Crystal  Space group  Functional  Drude plasma energy ħΩ_p [eV]  rms band velocity at the Fermi level [×10⁵ m/s]  ρλ [×10⁻¹⁶ Ω m²]  min. plasma freq. [eV]  Largest principal value of ωp [eV]  ρλ product along the best axis [×10⁻¹⁶ Ω m²]
NiY₂Ge  P2₁/m  r2SCAN meta-GGA  2.03  3.78  48.0  0.99  2.54  31.8